Calculated properties

DFT (r2SCAN) predicts that an O atom (bonded to 2 In and 2 Zn; to 2 In and 1 Zn without the defect; 2.70 Å from the defect) at interstitial H (charge -1; as H on metal; nearest metals Zn at 1.8 Å, In at 1.9 Å, Zn at 2.0 Å, Zn at 3.0 Å and In at 3.1 Å) in In-Zn-O in the amorphous phase (In:Zn at. ratio 1:1) (remark: such values missed their lab check; a learned potential made the glass; it may ionize in a larger cell; usually not the lowest form at this charge) has a quadrupole coupling C_Q of ¹⁷O of -4.06 MHz and a field-gradient asymmetry η of 0.34.

ωB97X-D3(BJ) gives gaseous Nb(SH)3 (name: tris(sulfanyl)niobium) (remark: the neutral has a lower form) a zero-point energy of 0.733 eV, a lowest harmonic wavenumber of 71 cm-1 and a highest harmonic wavenumber of 2714 cm-1.

HSE06+rVV10 on r2SCAN+rVV10 geometries predicts that one Bi atom on suspended graphene containing a single C vacancy (remark: the same calculation in r2SCAN+rVV10 missed its lab check) has a binding energy (at its deepest site, against the free atom, positive if bound) of 4.37 eV, an energy relative to the free atom (at the transition state for passing through) of 2.79 eV, an energy relative to an adatom on the pristine sheet (at its deepest site) of -4.17 eV and an energy relative to an adatom on the pristine sheet (at the transition state for passing through) of 2.99 eV.

DFT (r2SCAN) gives a defect pair of oxygen substituting for nitrogen and oxygen substituting for nitrogen in c-boron nitride (in its lowest form at each charge) (remark: the pair may not be bound; not checked against measurements) a transition level above valence band (+2/0) of 3.49 eV, a pressure coefficient of the transition level's height above the valence band (+2/0) of 8 meV/GPa and a pressure coefficient of the transition level's depth below the conduction band (+2/0) of -5 meV/GPa.

HSE06 on r2SCAN geometries predicts that a Zn atom (neighbours O at 1.92 and 2.00 Å; nearest metal Zn at 2.74 Å; 1.84 Å from the defect) with the most spin in its sphere at an O vacancy (charge +1; the missing O was bonded to 1 Ga and 2 Zn; nearest metals Zn at 1.8 Å, Zn at 2.6 Å, Ga at 3.5 Å, Zn at 3.6 Å and Zn at 3.6 Å) in amorphous InGaZnO4 (remark: a learned potential made the glass; it may ionize in a larger cell; this form is never the stable one in HSE06) has a net s spin on the atom (in its PAW sphere) of 0.167 electrons, a net p spin on the atom (in its PAW sphere) of 0.063 electrons and a net d spin on the atom (in its PAW sphere) of 0.001 electrons.

PBEsol ΔSCF on r2SCAN+rVV10 geometries gives a surface Ru atom (bonded to 9 Ru, and to Cl and Si of the adsorbate; level with the adsorbate-free surface's top heavy atom) beside intact adsorbed SiCl2 on clean Ru(0001) surface (coverage 0.99 per nm²) (remark: its lab check passed, but had no case like this; at best metastable, as a reacted form is lower) a core-level Ru 3d5/2 binding energy (from the Fermi level, calibrated to one measured line) of 279.79 eV and a core-level Ru 3d5/2 binding-energy shift (relative to the substrate's own line) of -0.20 eV.

optB88-vdW//rev-vdW-DF2 predicts that TaCpN(CO) adsorbed on N-terminated ε-TaN(10-11) (remark: the same calculation in rev-vdW-DF2 missed its lab check) has a formation energy (against Ta(s), CH4(g), H2O(g), NH3(g) and H2(g)) of 3.01 eV.

LAK on r2SCAN geometries gives an O atom (neighbours In at 2.08 Å (which has 4 O), In at 2.09 Å (6 O), Ga at 2.21 Å (6 O), In at 2.60 Å (7 O); 3.53 Å from the defect) at an O vacancy (charge +1; the missing O was bonded to 2 In and 2 Ga; nearest metals In at 1.8 Å, Ga at 2.0 Å, In at 2.3 Å, Ga at 2.8 Å and Ga at 3.4 Å) in amorphous In-Ga oxide (In:Ga = 2:1) (remark: not checked against measurements; a learned potential made the glass; it may ionize in a larger cell; this form is never the stable one in HSE06) an isotropic ¹⁷O hyperfine coupling of -19.7 MHz, a principal ¹⁷O hyperfine value (smallest in size) of -11.7 MHz, a principal ¹⁷O hyperfine value (middle in size) of -12.0 MHz and a principal ¹⁷O hyperfine value (largest in size) of -35.4 MHz.

r2SCAN-D4/SMD//B3LYP-D4 predicts that HF2⁻-mediated Si–N bond breaking in the Si(NH2)2F-NHSiH3 cluster model of silicon nitride in water (4 further explicit waters, etchant at 1 mol/L, a second alternative to the lowest path found, associative path) (remark: this method missed its lab check; ωB97M-V's Si-N barriers are far below those from measured etch rates) has a Gibbs energy barrier at 25 °C (largest rise from the reactants or any minimum reached first) of 47.3 kJ/mol.

r2SCAN + Boltzmann transport with a constant relaxation time predicts that hexagonal Co6ZrGe6 (space group P6/mmm) (r2SCAN structure) (remark: this method missed its lab check on Hall coefficients for a constant mean free path; so anisotropic that a polycrystal's value can lie far from the mean) has an ordinary weak-field Hall coefficient at 295 K (negative if electron-like) (field along a) of 1.75 ×10⁻¹⁰ m³/C, an ordinary weak-field Hall coefficient at 295 K (negative if electron-like) (field along c) of 5.72 ×10⁻¹⁰ m³/C and an ordinary weak-field Hall coefficient at 295 K (negative if electron-like) (averaged over directions) of 3.08 ×10⁻¹⁰ m³/C.

HSE06 ΔSCF predicts that an N atom (bonded to 1 H at 1.02 Å and 3 Si at 1.79 to 1.90 Å; 3.5 Å from the defect's centre; 3.2 Å into the amorphous Si3N4 from the interface at the metal face (0001) of Al0.25Ga0.75N) at an N vacancy (charge -1; 3.4 Å into the amorphous Si3N4 from the interface at the metal face (0001) of Al0.25Ga0.75N) in a stack of Al0.25Ga0.75N/Si3N4 heterostructure formed on the polar surfaces of Al0.25Ga0.75N (remark: atoms' shifts narrowly missed their lab check; one small model of the interface) has a core-level N 1s binding-energy shift (relative to the same atom without the defect) of 1.69 eV.

HSE06-D3(BJ)//r2SCAN+rVV10 gives the etch step (*Si)GeCl3 + HCl(g) → *SiH + GeCl4(g) (HCl breaking the last Ge-Si back bond; once the site has reacted with 2 Cl2) on 2×1-reconstructed Si0.5Ge0.5(100) surface, one Cl per dimer atom (at a site where one Ge atom starts bonded to Cl at 2.17, Cl at 2.17, Cl at 2.17, Si at 2.52 Å, 1.22 nm² cell) (remark: not checked against measurements; includes the strain of a crowded layer; one random arrangement of the alloy) an adsorption energy before reaction (negative if bound) of -0.22 eV, a reaction energy (from the separated reactants to the separated products) of -1.67 eV, a reaction energy (from the separated reactants to the adsorbed products, before desorption) of -2.07 eV and a desorption energy of the gaseous product of 0.40 eV.